* magnesite (magnesium carbonate) in R-3c: PW91 hole eff. mass (directional harmonic avg.) 3.643 m0